First-principles data

compound & symmetry & system & method & remark & result \\
\hline
amorphous SiO2 with 4.1 OH per nm² & - & C atom (bonded to 3 H and N; one of 4 alike) of intact adsorbed Hf(NEtMe)4, coverage 0.69 per nm² & PBEsol ΔSCF on r2SCAN+rVV10 geometries & not checked against measurements; one small patch, and a learned potential made the glass; the surface is metastable, as it has a lower form; at best metastable, as a reacted form is lower & C 1s BE shift with respect to C attached to 3 H and one N in gas-phase tetrakis(ethylmethylamino)hafnium 0.07 eV \\
CHCHCHCCHO on Cu(111) & - & - & rev-vdW-DF2 & this method missed its lab check & E$_{f}$ [CH$_{4}$(g)/H$_{2}$O(g)/H$_{2}$(g) reference] 7.37 eV \\
surface reaction Al(CH$_{3}$CH(CH$_{2}$)CH$_{3}$)2F(ads) → Al(CH$_{3}$CH(CH$_{2}$)CH$_{3}$)F(ads) + CH$_{3}$CH(CH$_{2}$)CH$_{3}$(ads) on γ-TiAl(110) with Al termination & - & - & r2SCAN+rVV10//rev-vdW-DF2 & this method puts whole depositions too far uphill; the slab's lower magnetic state isn't used & reaction energy at infinite separation of the adsorbed species 0.09 eV \\
the aqueous equilibrium [Ge(OH)4] + H4SiO4 ⇌ [Ge(H3SiO4)(OH)3] + H2O & - & ligand, in any protonation state: silicate & ωB97M-V/C-PCM//B3LYP-D4 with no outer waters & not checked against measurements, and ωB97M-V/SMD's mean absolute error on binding constants is 8.1 log units & log K$_{eq}$ at 25 °C -0.3 \\
alpha-Si$_{3}$N$_{4}$ & - & interstitial B & DD-RSH-CAM & a lower state may be missing; a further charge may be stable; this method missed its lab check & most positive stable charge state 3 e \\
cleavage of the Ga–As bond by H$_{3}$PO$_{4}$ in water for the GaCl$_{2}$(H$_{2}$O)-AsH$_{2}$ cluster model of GaAs & - & pathway other than the lowest located, new ligand first coordinates at the metal center, 3 additional waters treated explicitly, 1 molar etchant & ωB97M-V/SMD//B3LYP-D4 & this method missed its lab check; the metal has fewer neighbors than in many solids, so may react far more easily than its film; the metal may hold too few waters; ωB97M-V's barriers on metals are below measured ones & ΔG‡ at 25 °C (maximum rise in G from the reactants or any prior minimum) 65.2 kJ mol⁻¹ \\
otherwise H-passivated Si(001)-2×1 surface with rebonded SB steps & - & reaction SiH2I2(g) → SiH2I* + I* (dissociative adsorption) at two neighbouring rebonded atoms at a step's foot (bare Si and bare Si), 4.73 nm² slab cell & r2SCAN+rVV10 & - & d(Si-Si) of the new bond, product 2.36 Å; I-Si bond length of the newly formed bond in the product 2.49 Å \\
gaseous VOF & - & name: fluorooxovanadium & PBE0-D3(BJ)//ωB97X-D3(BJ) & the singlet is spin-contaminated, so the true gap is probably about twice this & E(singlet) − E(triplet) 0.33 eV \\
amorphous hydrogenated silicon carbonitride (a-SiCN:H) containing 39 at.% hydrogen (Si$_{36}$N$_{22}$C$_{28}$H$_{54}$ model) & - & reaction Si-CH3 + HF → Si-F + CH4 of one molecule with one Si-CH3 bond, for one 1.87 Å Si–C bond selected for low transition-state energy, attacked Si coordinated by 2 N and 2 C, leaving C by 3 H and 1 Si, at 110°, 111° and 113° to the breaking bond & transition-state theory on r2SCAN+rVV10 & not checked against measurements; the glass is a bond-switching model; other bonds change too; no tunnelling or back reaction & log10 prefactor (s⁻¹, incl. ZPE term, 900 °C) 12.3 \\
gas-phase EI fragmentation TaF$_{2}$Cl$_{2}$ + e⁻ → [TaFCl$_{2}$]⁺ + F + 2e⁻ & - & - & r2SCAN-D4//ωB97X-D3(BJ) & not checked against measurements & E$_{th}$ (thermochemical, 0 K) 13.62 eV \\
interstitial Rh in amorphous TiSi & - & optimized from starting points in the largest free-volume pockets, avg. over sites & PBEsol on r2SCAN geometries & the same calculation in r2SCAN missed its lab check; a learned potential made the glass; other atoms move most in some hops; single hops understate the barrier to diffusion & migration barrier of the lowest-energy single hop, relative to its starting site 1.63 eV; insertion energy at the transition state of the easiest hop, with respect to bulk Rh 0.29 eV \\
gas-phase electron-impact dissociative ionization e + Sb(NH$_{2}$)$_{3}$ → Sb(NH$_{2}$)$_{2}$⁺ + NH$_{2}$ + 2e & - & - & r2SCAN-D4//ωB97X-D3(BJ) & not checked against measurements & E$_{th}$ (thermochemical, 0 K) 9.18 eV \\
HO$_{2}$⁻-mediated Si–H bond oxidation of the SiGe model cluster Si(GeH$_{3}$)(SiH$_{3}$)(OH)–H in aqueous solution & - & with 3 extra water molecules treated explicitly, 1 mol L⁻¹ etchant, oxidation via a multistep mechanism & r2SCAN-D4/SMD//B3LYP-D4 & this method missed its lab check & ΔG‡ at 25 °C (maximum rise in G from the reactants or any prior minimum) 33.9 kJ mol⁻¹; per-bond log10 TST rate (rate in s⁻¹) for 1 M etchant at T = 25 °C 6.9 \\
substitutional Mo on the Ta site in amorphous TaN & - & avg. over sites & RPBE on r2SCAN geometries & not checked against measurements; a learned potential made the glass & substitution energy relative to bulk Mo and bulk Ta 1.11 eV \\
bare W(110) & - & reaction HfCp(NMe2)3 → C11H22HfN3* + H* (by C-H scission; HfCp(NMe2)3 = (cyclopentadienyl)tris(dimethylamido)hafnium) at a full inhibitor layer of 1,3-dimethylimidazol-2-ylidene (bound by IMe → C5H7N2* + ½ H2; 3.4 per nm²), less one molecule per cell,, 1.48 nm² cell & r2SCAN+rVV10 & - & reacting C-H distance at the transition state 1.49 Å; reacting H-W distance at the transition state 1.83 Å; reacting C-W distance at the transition state 2.20 Å \\
InGaZnO4 & P2/m & Fe on Ga's site, Ga and Zn ordered in rows, charge 0, spin 5/2, about Cs symmetry, nucleus: Zn with 4 O at 1.97 to 2.00 Å, 3.32 Å from the atom with the most spin, mean of 2 alike & PBEsol on HSE06 geometries & the isotropic part lacks core polarization & a$_{iso}$(⁶⁷Zn) 2.14 MHz; axial component (A∥ − A$_{iso}$)/2 of the ⁶⁷Zn hyperfine tensor 0.33 MHz \\